Simulation summary

[optB88-vdW//rev-vdW-DF2] reaction Ru(CH2CHCHCH2)(PhEt)(g) + 12 (CH3)2NNH2(g) → Ru(s) + 12 CH3NCH2(g) + 12 HCN(g) + 20 H2(g), PhEt: ethylbenzene (remark: this method missed its lab check, putting depositions too far uphill): electronic energy change of the reaction, ΔE = 20.19 eV, ΔG at 200 °C with each gas at 1 bar = -7.21 eV, ΔG at 300 °C with each gas at 1 bar = -11.71 eV, ΔG at 400 °C with each gas at 1 bar = -16.27 eV
[RPBE//rev-vdW-DF2] reaction Mo(PhEt)2(g) + 11 CH3OH(g) → Mo(s) + 11 CO(g) + 16 CH4(g), PhEt: ethylbenzene (remark: this method missed its lab check, putting depositions too far uphill): electronic energy change of the reaction, ΔE = -3.07 eV, ΔG at 200 °C with each gas at 1 bar = -14.80 eV, ΔG at 300 °C with each gas at 1 bar = -16.90 eV, ΔG at 400 °C with each gas at 1 bar = -18.98 eV
[rev-vdW-DF2] reaction Rh(CH2CHCHCH2)Cp(g) + 5/11 (CH3)3CNH2(g) → Rh(s) + 57/22 CH2CHCHCH2(g) + 5/11 HCN(g) (remark: this method missed its lab check, putting depositions too far uphill): electronic energy change of the reaction, ΔE = 1.74 eV, ΔG at 200 °C with each gas at 1 bar = 0.12 eV, ΔG at 300 °C with each gas at 1 bar = -0.19 eV, ΔG at 400 °C with each gas at 1 bar = -0.49 eV